Simulation summary

tetragonal BeCu3Se4 (I-42m, no. 121) / r2SCAN / volume 19 Å³ per atom